Calculated properties

| Crystal | System | Theory | Remark | Result |
|---|---|---|---|---|
| WSi2 thermal ALD (W((CH3)3CN)2(N(CH3)2)2/purge/SiH2I2/purge) on tetragonal WSi2(112) with Si termination | doses: 10 Pa for 2 s then 100 Pa for 10 s, with 5 s purges | a mean-field microkinetic model on r2SCAN+rVV10//rev-vdW-DF2 (worse than guessing on published processes) | this model missed its lab check; growth from the precursor alone may be false; the model has no sink for the precursor's carbon, so any that stays limits growth; saturation is unsure, as dense layers rebuild the surface; no growth of WSi2, with solid Si3N4 favoured; that may be false, as this functional puts deposition too far uphill; not yet steady | net Si growth per cycle (300 °C) 0.031 atoms/nm²; net W growth per cycle (300 °C) 0.015 atoms/nm² |
| TiCl4→Si2Cl6→H2 thermal ALD of TiSi2 on Si/Ti-terminated C54 TiSi2(131) (a < b < c) | doses: 10 Pa for 2 s then 100 Pa for 10 s then 100 Pa for 10 s, with 5 s purges | a mean-field microkinetic model on rev-vdW-DF2 (worse than guessing on published processes) | this model missed its lab check; some by-products' volatility is assumed; no growth of TiSi2; that may be false, as this functional puts deposition too far uphill | net Si growth per cycle (100 °C) 0.00 atoms/nm²; net Ti growth per cycle (100 °C) 0.00 atoms/nm²; net Si growth per cycle (200 °C) 0.00 atoms/nm²; net Ti growth per cycle (200 °C) 0.00 atoms/nm²; net Si growth per cycle (300 °C) 0.00 atoms/nm²; net Ti growth per cycle (300 °C) 0.00 atoms/nm² |
| thermal ALD of TiSi on Si-terminated TiSi(210) (axes b < c < a) from Ti(CH3)2Cp2, then SiH3N(CH3)2 | doses: 10 Pa for 2 s then 100 Pa for 10 s, with 5 s purges | a mean-field microkinetic model on rev-vdW-DF2 (worse than guessing on published processes) | this model missed its lab check; growth from the precursor alone may be false; the model has no sink for the precursor's carbon, so any that stays limits growth; no growth of TiSi, with solid Si3N4 favoured; that may be false, as this functional puts deposition too far uphill | net Si growth per cycle (100 °C) 0.00 atoms/nm²; net Ti growth per cycle (100 °C) 0.00 atoms/nm² |
| thermal ALD of ZrSi2 on Si-terminated ZrSi2(021) (axes c < a < b) from ZrCp2Cl2, then Si2H6 | doses: 10 Pa for 2 s then 100 Pa for 10 s, with 5 s purges | a mean-field microkinetic model on optB88-vdW//rev-vdW-DF2 (worse than guessing on published processes) | this model missed its lab check; the model has no sink for the precursor's carbon, so any that stays limits growth; no growth of ZrSi2, with solid C favoured; that may be false, as this functional puts deposition too far uphill | net Si growth per cycle (400 °C) 0.00 atoms/nm²; net Zr growth per cycle (400 °C) 0.00 atoms/nm² |
| thermal ALD of Ti5Si3 on Si/Ti-terminated Ti5Si3(0001) from Ti(CH3CH(CH3)O)4, then SiHCl3, then H2 | doses: 10 Pa for 2 s then 100 Pa for 10 s then 100 Pa for 10 s, with 5 s purges | a mean-field microkinetic model on rev-vdW-DF2 (worse than guessing on published processes) | this model missed its lab check; the model has no sink for the precursor's carbon, so any that stays limits growth; some by-products' volatility is assumed; no growth of Ti5Si3, with solid TiCl3 favoured; that may be false, as this functional puts deposition too far uphill | net Si growth per cycle (100 °C) 0.00 atoms/nm²; net Ti growth per cycle (100 °C) 0.00 atoms/nm² |
| TaCl5/Si2Cl6/H2 thermal ALD of TaSi2 (dosed in that order) on Si-terminated TaSi2(10-12) | doses: 10 Pa for 2 s then 100 Pa for 10 s then 100 Pa for 10 s, with 5 s purges | a mean-field microkinetic model on rev-vdW-DF2 (worse than guessing on published processes) | this model missed its lab check; some by-products' volatility is assumed; no growth of TaSi2; that may be false, as this functional puts deposition too far uphill | net Si growth per cycle (100 °C) -0.0052 atoms/nm²; net Si growth per cycle (200 °C) -0.023 atoms/nm² |
| thermal ALD of IrSi on Si-terminated IrSi(011) (axes b < a < c) from IrCp(CO)2, then SiHCl3, then H2 | doses: 10 Pa for 2 s then 100 Pa for 10 s then 100 Pa for 10 s, with 5 s purges | a mean-field microkinetic model on rev-vdW-DF2 (worse than guessing on published processes) | this model missed its lab check; growth from the precursor alone may be false; the precursor already loosens a ligand as it lands; the model has no sink for the precursor's carbon, so any that stays limits growth; some by-products' volatility is assumed; no growth of IrSi; that may be false, as this functional puts deposition too far uphill; not yet steady | net Si growth per cycle (200 °C) 0.0088 atoms/nm² |